DFT results

* triclinic ruthenium tetraphosphide, (0 0 1) face, 4.7 Å thick film: DFT (PBEsol) theoretical band gap 0.00 eV; vs experiment: bulk RuP4 (h, triclinic, P-1): band gap = 0.64 eV (powder, 400 to 550 K, thermal gap, twice the resistivity activation energy, resistivity vs temperature)
* HfTi2, film, in (100) orientation,, parent-cubic {111} orientation, thickness of about 7 Å, with replacement of the outermost titanium by niobium: DFT (LDA) theoretical band gap 0.00 eV
* NaLiCl2 (space group P4/mmm, No. 123): DFT (PBE) theoretical band gap 5.65 eV
* PdPt3GeSi3 (space group Pm, No. 6): RPBE theoretical band gap 0.00 eV
* BaCdSbF (space group P4/nmm, No. 129), (1 0 0) face, 7.0 Å thick film: rev-vdW-DF2 theoretical band gap 0.38 eV
* InGaAlAs3 (space group Imm2, No. 44), (1 0 0) face, 8.2 Å thick film: HSEsol theoretical band gap 1.59 eV
* MgZnSe2, (11-20) film, about 8 Å thick ({110} on the underlying cubic axes): hybrid DFT (HSE06) theoretical band gap 3.33 eV
* Cd3STe2 (space group P31m, No. 157): GLLB-SC theoretical band gap 1.01 eV
* InGaSe2 (space group P3m1, No. 156): HSE06+D3(BJ) theoretical band gap 1.14 eV
* thallium(I) iodide, film, in (110) orientation,, ~15 Å thick, outermost Tl replaced by In: HSE06@PBE theoretical band gap 1.43 eV
* Hf3Si2 (space group P4/mbm, No. 127), (1 0 0) face, 14.0 Å thick film: r2SCAN+rVV10 theoretical band gap 0.00 eV
* TiMo (space group Cmmm), (100) surface, 9.4 Å film: DFT (PBE) theoretical band gap 0.00 eV
* Pb2SeS, free-standing 2D crystal: DFT (r2SCAN) theoretical band gap 1.82 eV
* diamond cubic Si (space group Fd-3m), (111) surface, 9.4 Å film, hydrogen-capped: hybrid DFT (HSE06) theoretical band gap 1.76 eV; vs experiment: bulk Si (Fd-3m): band gap = 1.11 eV (indirect)
* t-hafnia, (1 0 1) face, 11.7 Å thick film: DFT (PBEsol) theoretical band gap 4.24 eV; vs experiment: bulk HfO2 (phase not stated): band gap = 5.9 eV
* TiNbRu2 (space group Fm-3m, No. 225): DFT (PBE) theoretical band gap 0.00 eV